Simulation summary

r2SCAN, with a core hole gives nickel hafnium antimonide (Ni₂HfSb) (space group P6₃/mmc) an average Ni 2p3/2 core-electron binding energy (CEBE) in the core-hole approach of 852.60 eV and a range of Ni 2p3/2 core-level binding energies across sites of 0.00 eV.